First-principles data

Calculations on a La-for-Ta substitution in monoclinic InTaO₄ (1 in every 4 substituted) with GAM yield a total spin magnetic moment of the cell of 2 μB and a largest on-site spin moment of 0.329 μB.

Calculations on a neutral Sc-on-In antisite defect (site 2 of 2) in Sc₁₂TiIn₃ in P4/mmm (pure-element reservoirs, 32-atom supercell) with r2SCAN meta-GGA yield a formation energy E_f of 1.87 eV.

Calculations on In4S3Se3 in Pm with r²SCAN+D3(BJ) yield a hole eff. mass (directional harmonic avg.) of 0.635 mₑ.

With HSE06 hybrid DFT, we obtain for Ag3GeS4 in Pmn21 (remark: doubtful: it includes the strain energy of another functional's geometry) a formation enthalpy of -0.19 eV per atom.